Simulation summary

Compound & Symmetry & System & Functional & Remark & Result \\
\hline
ordered Hf0.75Zr0.25O2 & #111 & under biaxial strain of -1.2% in the (001) plane & PET-MAD-S 1.6+D3(BJ) (machine-learned potential) & - & lowest zone-center optical phonon frequency (negative if imaginary) 79.23 1/cm \\
YRbS2 & #166 & under biaxial strain of -2% in the (11-20) plane & PET-OMAD-S (machine-learned potential) & without LO-TO splitting & highest optical phonon frequency at Γ 274 1/cm \\
Ge3N2P2 & P21/m & - & LDA & - & formation energy per atom 0.0 eV/atom \\
Ta3SbO10 & #99 & - & PBEsol & - & density 5.222 g/cm^3; mean nearest-neighbour distance 1.904 Å; length of lattice vector a 5.276 Å; c-axis length 9.420 Å; average distance from the Sb site to its 5 nearest neighbors 1.918 Å \\